Compound, Symmetry, System, Theory, Remark, Cleaving energy [J m⁻²]
TaMo4S10, Cm, "sheet, 1 layer", r²SCAN+D3(BJ), -, 0.48
hexagonal Cl2Ni, "P6_3mc, No. 186", "freestanding sheet, 1-layer-thick film", DFT-LDA, -, 0.16
monoclinic Cl6MgV2, "C2/m, No. 12", "freestanding sheet, 1-layer-thick film", rVV10, not the ground state, 0.26
rhombohedral Br2Sr2Te, "R-3m, No. 166", "freestanding sheet, 3 layers thick", SevenNet-l3i5+D3(BJ) (machine-learned potential), -, 0.19
rhombohedral Cl6Cu2Sn, "R-3, No. 148", "freestanding sheet, 2 layers thick", r²SCAN+rVV10, -, 0.27
monoclinic As2Se3, "C2/m, No. 12", "freestanding sheet, 2 layers thick", r²SCAN+D3(BJ), -, 0.41
C3NH5Br, P-1, "sheet, 1 layer", r²SCAN+rVV10, -, 0.31
monoclinic HfSe3TeZr, "C2/m, No. 12", "freestanding sheet, 3 layers thick", HSE06+D3, -, 0.26
trigonal Ge2Sb2Se5, "P-3m1, No. 164", "freestanding sheet, 1-layer-thick film", rev-vdW-DF2, -, 0.32
tetragonal CrO5P, "P4/n, No. 85", "freestanding sheet, 1-layer-thick film", rVV10, -, 0.42
rhombohedral S2Sb2Te, "R3m, No. 160", "freestanding sheet, 3 layers thick", r²SCAN+D3(BJ), -, 0.45
monoclinic Mo3S2Se3Te, "Cm, No. 8", "freestanding sheet, 2 layers thick", r²SCAN+D3(BJ)-ATM+SOC, -, 0.37
monoclinic FO3PSn, "P2_1/c, No. 14", "freestanding sheet, 1-layer-thick film", vdW-DF-cx, -, 0.46
hexagonal C12Li, "P6/mmm, No. 191", "freestanding sheet, 1-layer-thick film", r²SCAN+D3(BJ), -, 0.39
ZrS3, P21/m, "sheet, 1 layer", r²SCAN+D3(BJ), -, 0.37
ZrSnSe4, Cmc21, "sheet, 2 layers", rVV10, -, 0.41